First-principles data

Sr6Ni5O15 [R32] | r²SCAN+U, quasi-harmonic to first order | αc (300 K, r²SCAN+U): 9.1 ppm/K